First-principles data

Task: estimate the r2SCAN+rVV10 result for tetragonal TaNi₆Tl (P4/mmm).
Answer: formation energy -0.10 eV/atom

Task: estimate the DFT-r2SCAN result for tetragonal ScZrGa (I4mm).
Answer: formation energy -0.43 eV/atom

Q: What does MACE-MPA-0 (machine-learned potential) give for tetragonal CrWPt₁₀ (I4/mmm)?
A: The shear modulus (Hill average) is 69.46 GPa, the Young's modulus (Hill average) is 191.0 GPa, the highest zone-centre vibration of the computed cell is 228.9 cm⁻¹, the energy of mixing from CrPt5 and WPt5 in the P4/mmm structure is 2.638 meV/atom, the Poisson's ratio (Hill average) is 0.375 and the longitudinal speed of sound in a polycrystal is 4.203 km/s.

Q: What does DFT-HSE06 give for half-Heusler CuMgSb (F4̄3m)?
A: The calculated band gap is 0.00 eV.

Task: estimate the DFT-HSE06 result for monoclinic Sr₂Sb₂O₅ (C2/m) (remark: without LO-TO splitting).
Answer: highest zone-center phonon frequency 669 cm-1

Task: estimate the DFT-PBEsol result for monoclinic Ga₃AlN₃Sb (Cm).
Answer: density of states within about 0.2 eV of the Fermi level 0.051 states/eV per atom, shear modulus (Hill average) 63.13 GPa, Young's modulus (Hill average) 162.1 GPa, Poisson's ratio (Hill average) 0.283, longitudinal speed of sound in a polycrystal 6.028 km/s and transverse speed of sound in a polycrystal 3.313 km/s

Task: estimate the DFT-HSE06 result for V4GaGe (P4/mmm) (+2% biaxial strain in the (001) plane, other dimensions held).
Answer: calculated band gap 0.00 eV

Q: What does DFT-PBEsol give for orthorhombic BaCu₂In (Pmma)?
A: The transverse speed of sound in a polycrystal is 1.693 km/s and the elastic Debye temperature is 199.6 K.

Q: What does WC give for Ba2MgS3 (Immm)?
A: The calculated smallest direct gap is 2.012 eV.

Q: What does optB86b-vdW give for orthorhombic B₅NAs₄ (Imm2)?
A: The calculated band gap is 0.40 eV.

Task: estimate the SevenNet-l3i5 (machine-learned potential) result for cubic ScIr₂Ga (Fm3̄m) ((110) biaxial strain, ε = +1%).
Answer: energy relative to the unstrained cell 2.363 meV/atom and mean in-plane stress, positive in tension 2.400 GPa

Task: estimate the r2SCAN+D3(BJ)-ATM result for VWP2 (Imm2).
Answer: volume 13.7 Å³/atom